Computed values

Within r2SCAN, Mg2K4Cs2O5 (C2/m) is found to have a distance to the next valence band of 0.00 eV. Within r2SCAN, Cu6BaGe2S8 (Pbcm) is found to have a distance to the next valence band of 0.00 eV. MgBa2As2 (Cmc21) was studied in r²SCAN+rVV10, where its distance to the next valence band equals 0.12 eV. BaAsSe3 (P21/c) was studied in r²SCAN+rVV10, where its distance to the next valence band equals 0.00 eV.